LiSr₂CuAs₂ [Pmmn, no. 59] by DFT (r2SCAN) → electronic dielectric permittivity εel (r2SCAN meta-GGA) 9.17
SrTa₂N₄ [Pnma, no. 62] by hybrid DFT (HSE06) → calculated band-gap energy 1.80 eV